Q: What does MACE-MPA-0 (machine-learned potential) give for trigonal GeTiCSn (No. 156) (remark: doubtful: it relaxed to a cell whose proportions differ from the given one's by over 8%)?
A: The G_H is 13.65 GPa, the Hill-averaged Young's modulus is 38.61 GPa, the c11 is 90.16 GPa, the c12 is 71.38 GPa, the c13 is 57.61 GPa and the c33 is 129.0 GPa.